formula & space group & method & hardening of the highest Raman-active phonon for 1% linear compression [cm^-1] \\
\hline
TmRhGe & Pnma & r²SCAN & 12.8 \\